According to RPBE on r2SCAN geometries, Ni replacing Os at the I2 fault, (0001) plane, in hexagonal Os [P6₃/mmc] (remark: not checked against measurements; the reference site may not be converged) has a segregation energy at the site closest to the fault plane (negative = bound) of -0.274 eV.

At the transition-state theory on RPBE//r2SCAN+rVV10 level, the etch step *RuCl + *Cl → RuCl2(g) (the Ru is an adatom, and takes Cl from the terrace) on Ru(0001) with 4.0 Cl per nm² on its terrace (1.01 nm² cell) (remark: not checked against measurements; a higher saddle may lie on the way; the products lie above the transition state) shows a log10 of the first-order rate constant k (s⁻¹) for crossing the barrier at 25 °C of 4.5, a log10 of the first-order rate constant k (s⁻¹) for crossing the barrier at 250 °C of 7.9 and a log10 of the first-order rate constant k (s⁻¹) for crossing the barrier at 600 °C of 9.7.

At the LAK on r2SCAN geometries level, an O atom (bonded to 3 In and 1 Zn; 3.33 Å from the defect) at an O vacancy holding one H (charge -1; as H on metal; the missing O was bonded to 2 In and 2 Ga; nearest metals Ga at 1.8 Å, Ga at 2.3 Å, In at 2.5 Å, Zn at 3.4 Å and In at 3.5 Å) in amorphous InGaZnO₄ quenched at 270 K/ps (remark: such values missed their lab check; a learned potential made the glass; the structure isn't a minimum in HSE06; it may ionize in a larger cell; metals trap two of the electrons, and in HSE06 such forms are almost never as stable as charge +1; includes a lasting rearrangement of the glass) shows a nuclear quadrupole coupling constant C_Q of ¹⁷O of -1.66 MHz.

According to HSE06, the Sn_Si–Mg_Si center in alpha-quartz SiO₂ [P3₂21] (spin magnetic moments of 1 and 0 μB in charge states +1 and 0, respectively) (remark: it has rearranged away from the named sites; the same atoms are lower as another defect) has a ΔQ in the one-dimensional configuration coordinate diagram (+1/0) of 4.48 amu^½ Å and a maximum displacement of any atom between the q = +1 and q = 0 geometries of 0.55 Å.